Compound; Space group; Method; Result
Ag₃InCl₈; C2/m; r2SCAN+rVV10; "4d-projected local density of states at the Fermi level per eV per silver atom 0.73; 5s-projected local density of states at the Fermi level per eV per indium atom 0.001; 5p-projected local density of states at the Fermi level per eV per indium atom 0.017; 3p-projected local density of states at the Fermi level per eV per chlorine atom 0.39"
CsRb2AlF6; R-3m; r2SCAN shifted to the HSE06 gap; "energy at which direct absorption first reaches 1 per micrometre 8.07 eV; computed onset energy in excess of the band gap Eg 0.42 eV; energy at which direct absorption first reaches 10 per micrometre 9.60 eV; direct absorption coefficient at 589 nm 0.00 per μm; theoretical maximum power conversion efficiency of a 0.5 μm thick solar cell from direct absorption 0.0 %"
Rb₆NpO₆; R3̄; r2SCAN; effective mass of electrons 1.40 mₑ
BaZnTi2O6; C2/c; r2SCAN shifted to the HSE06 gap; "RI at 589 nm (26° from the c axis) 1.89; refractive index along the b axis at 589 nm 1.98; 589 nm refractive index along an indicatrix axis inclined at 51° to a 1.98"